Simulation summary

compound & space group & case & method & remark & result \\
\hline
delafossite AgFeO2 & R-3m & at 600 K & r²SCAN+U & - & phonon thermal conductivity 8.5 W/m·K; κ_lat without phonon-isotope scattering 8.6 W/m·K; κph with boundary scattering for 100 nm grains 6.6 W/m·K; phonon thermal diffusivity 2.7 mm²/s; ρc_v 3.14 MJ/(m³ K); heat-capacity-weighted anharmonic linewidth (% of frequency) 4.4 \\
rhombohedral Y2CBr2 & R-3m, No. 166 & absolute temperature 600 K & r²SCAN+rVV10 & - & a-axis lattice thermal conductivity 4.6 W/m·K; κL along b 4.6 W/m·K; κ_lat (c axis) 0.66 W/m·K \\
orthorhombic CoCuGeS4 & Imma, No. 74 & absolute temperature 300 K & r2SCAN meta-GGA & - & phonon thermal conductivity 12 W/m·K; κ_lat without phonon-isotope scattering 12 W/m·K; κph with boundary scattering for 100 nm grains 5.4 W/m·K; phonon thermal diffusivity 5.5 mm²/s; ρc_v 2.22 MJ/(m³ K); heat-capacity-weighted anharmonic linewidth (% of frequency) 1.0 \\
HP-KB3O5 & C2/c, No. 15 & absolute temperature 300 K & r2SCAN meta-GGA & - & a-axis lattice thermal conductivity 2.6 W/m·K; κL along b 2.8 W/m·K; κ_lat (c axis) 3.8 W/m·K \\
rhombohedral HfSrO3 & R-3, No. 148 & absolute temperature 600 K & r2SCAN meta-GGA & - & a-axis lattice thermal conductivity 4.3 W/m·K; κL along b 4.3 W/m·K; κ_lat (c axis) 2.9 W/m·K \\
Sr2Mg17 & P63/mmc & at 600 K & r2SCAN meta-GGA & metallic, and in good metals electrons carry most of the heat; the lattice part leaves out scattering by electrons, so may be too high & a-axis lattice thermal conductivity 1.0 W/m·K; κL along b 1.0 W/m·K; κ_lat (c axis) 1.1 W/m·K \\
monoclinic PtMg2Ag3O6 & C2/m, No. 12 & absolute temperature 600 K & r2SCAN meta-GGA & metallic, and in good metals electrons carry most of the heat; the lattice part leaves out scattering by electrons, so may be too high & phonon thermal conductivity 6.9 W/m·K; κ_lat without phonon-isotope scattering 7.0 W/m·K; κph with boundary scattering for 100 nm grains 4.5 W/m·K; phonon thermal diffusivity 2.2 mm²/s; ρc_v 3.09 MJ/(m³ K); heat-capacity-weighted anharmonic linewidth (% of frequency) 2.4 \\
trigonal IrCoAsO6 & P-31c, No. 163 & absolute temperature 600 K & r²SCAN+U & - & phonon thermal conductivity 4.6 W/m·K; κ_lat without phonon-isotope scattering 4.7 W/m·K; κph with boundary scattering for 100 nm grains 3.5 W/m·K; phonon thermal diffusivity 1.3 mm²/s; ρc_v 3.64 MJ/(m³ K); heat-capacity-weighted anharmonic linewidth (% of frequency) 3.3 \\